DFT-r2SCAN predicts that CuNbF6 (space group Fm-3m, #225) has a mean atomic volume of 16.7 Å³/atom.